DFT results

1. gas-phase fragmentation of the SnH2(CF3)⁻ anion to SnH2⁻ and neutral CF3: ωB97M-V//ωB97X-D3(BJ) (remark: not checked against measurements) ΔE_diss(0 K) 3.20 eV
2. gas-phase dissociation Mo(CO)(CNMe)⁺ → Mo(CNMe) + CO⁺, CNMe: methyl isocyanide: ωB97M-V//ωB97X-D3(BJ) (remark: not checked against measurements; a ground state's spin is unsure) ΔE_diss(0 K) 10.19 eV
3. gas-phase fragmentation of the InH2(NH2)⁻ anion to InH2⁻ and neutral NH2: ωB97M-V//ωB97X-D3(BJ) (remark: not checked against measurements) ΔE_diss(0 K) 2.23 eV
4. dissociation of SbCl2I⁻ into SbCl2⁻ and I in the gas phase: ωB97M-V//ωB97X-D3(BJ) (remark: not checked against measurements; a ground state's spin is unsure) ΔE_diss(0 K) 2.19 eV
5. breakup of the gaseous In(NH2)⁺ ion into a singly charged indium cation and neutral NH2: ωB97M-V//ωB97X-D3(BJ) (remark: not checked against measurements) ΔE_diss(0 K) 0.90 eV
6. gas-phase dissociation SnCl2(OtBu)⁻ → SnCl(OtBu) + Cl⁻: ωB97M-V//ωB97X-D3(BJ) (remark: not checked against measurements) ΔE_diss(0 K) 2.04 eV
7. the gas-phase dissociation SnOF2⁻ → SnOF⁻ + F: ωB97M-V//ωB97X-D3(BJ) (remark: not checked against measurements) ΔE_diss(0 K) 3.73 eV
8. dissociation of FeBr(CO)⁻ into Fe(CO)⁻ and Br in the gas phase: ωB97M-V//ωB97X-D3(BJ) (remark: not checked against measurements; spin-contaminated) ΔE_diss(0 K) 4.83 eV
9. the gas-phase dissociation EtSH⁻ (in loosely held pieces) → CH3CHSH⁻ + H, parent molecule: ethanethiol: ωB97M-V//ωB97X-D3(BJ) (remark: not checked against measurements; the ion is at best metastable) ΔE_diss(0 K) 2.77 eV
10. gas-phase dissociation CuCl(NMe3)⁺ → Cu(NMe3) + Cl⁺: ωB97M-V//ωB97X-D3(BJ) (remark: not checked against measurements; the double hybrid and the other functionals disagree) ΔE_diss(0 K) 9.50 eV
11. the gas-phase dissociation MePO3H2⁺ → CH3PO2OH + H⁺, parent molecule: methylphosphonic acid: ωB97M-V//ωB97X-D3(BJ) (remark: not checked against measurements) ΔE_diss(0 K) 8.18 eV
12. the gas-phase dissociation CoH2F⁺ (rearranged) → CoH2 + F⁺: ωB97M-V//ωB97X-D3(BJ) (remark: not checked against measurements) ΔE_diss(0 K) 13.58 eV
13. gas-phase dissociation Nb(NtBu)F3⁻ → Nb(NtBu)F2 + F⁻: ωB97M-V//ωB97X-D3(BJ) (remark: not checked against measurements) ΔE_diss(0 K) 3.69 eV
14. gas-phase fragmentation of the BH(OH)⁻ anion to BH⁻ and neutral OH: ωB97M-V//ωB97X-D3(BJ) (remark: not checked against measurements) ΔE_diss(0 K) 5.52 eV
15. gas-phase dissociation (CF3)2CHOH⁺ → CF3CHCF3⁺ (rearranged) + OH, parent molecule: hexafluoroisopropanol: ωB97M-V//ωB97X-D3(BJ) (remark: not checked against measurements) ΔE_diss(0 K) 2.01 eV
16. the gas-phase dissociation Zr(NEtMe)4⁺ → Zr(NEtMe)3⁺ (rearranged) + NEtMe: ωB97M-V//ωB97X-D3(BJ) (remark: not checked against measurements) ΔE_diss(0 K) 1.90 eV
17. unimolecular decomposition of the isolated C3F8 cation to C2F5 + CF3⁺, parent molecule: octafluoropropane: ωB97M-V//ωB97X-D3(BJ) (remark: not checked against measurements) ΔE_diss(0 K) 0.73 eV
18. gas-phase dissociation Ta(NtBu)Br⁻ → Ta(NtBu) + Br⁻: ωB97M-V//ωB97X-D3(BJ) (remark: not checked against measurements) ΔE_diss(0 K) 2.39 eV
19. gas-phase dissociation Ta(NtBu)(NH2)3⁻ → Ta(NtBu)(NH2)2 + NH2⁻: ωB97M-V//ωB97X-D3(BJ) (remark: not checked against measurements; the ion is at best metastable) ΔE_diss(0 K) 3.42 eV
20. dissociation of SeH(SH)⁻ into Se(SH)⁻ and H in the gas phase: ωB97M-V//ωB97X-D3(BJ) (remark: not checked against measurements) ΔE_diss(0 K) 1.80 eV
21. SiHF2I⁻(g) → SiHFI(g) + F⁻(g): ωB97M-V//ωB97X-D3(BJ) (remark: not checked against measurements) ΔE_diss(0 K) 3.81 eV
22. gas-phase dissociation ZnEt(iPr)⁺ → Zn(iPr) + C2H5⁺: ωB97M-V//ωB97X-D3(BJ) (remark: not checked against measurements) ΔE_diss(0 K) 2.87 eV
23. gas-phase dissociation WCl5(SMe2)⁺ → WCl5⁺ + Me2S: ωB97M-V//ωB97X-D3(BJ) (remark: not checked against measurements; far from the other functionals) ΔE_diss(0 K) 1.59 eV
24. dissociation of gas-phase SiFBr3⁺ into SiFBr2⁺ and Br: ωB97M-V//ωB97X-D3(BJ) (remark: not checked against measurements) ΔE_diss(0 K) 1.17 eV
25. gas-phase dissociation IrMeF3⁻ → IrMeF2⁻ + F: ωB97M-V//ωB97X-D3(BJ) (remark: not checked against measurements) ΔE_diss(0 K) 4.31 eV
26. the gas-phase dissociation AlCl3(PMe3)⁺ → AlCl3 + PMe3⁺: ωB97M-V//ωB97X-D3(BJ) (remark: not checked against measurements) ΔE_diss(0 K) 0.22 eV
27. gas-phase fragmentation of the MoH(CO)⁻ anion to MoH⁻ and neutral CO: ωB97M-V//ωB97X-D3(BJ) (remark: not checked against measurements; a ground state's spin is unsure) ΔE_diss(0 K) 1.23 eV
28. gas-phase dissociation InH3(AsH3)⁺ (in loosely held pieces) → InH3⁺ (as loosely held pieces) + AsH3: ωB97M-V//ωB97X-D3(BJ) (remark: not checked against measurements) ΔE_diss(0 K) 2.46 eV
29. gas-phase dissociation InMeF⁺ → InF⁺ + CH3: ωB97M-V//ωB97X-D3(BJ) (remark: not checked against measurements) ΔE_diss(0 K) 3.36 eV
30. dissociation of SiFI⁻ into SiI⁻ and F in the gas phase: ωB97M-V//ωB97X-D3(BJ) (remark: not checked against measurements) ΔE_diss(0 K) 5.88 eV
31. gas-phase dissociation SnH2(NMe3)⁺ → SnH(NMe3) + H⁺: ωB97M-V//ωB97X-D3(BJ) (remark: not checked against measurements) ΔE_diss(0 K) 9.25 eV
32. dissociation of gas-phase ZnI2⁺ into ZnI⁺ and I: ωB97M-V//ωB97X-D3(BJ) (remark: not checked against measurements) ΔE_diss(0 K) 1.77 eV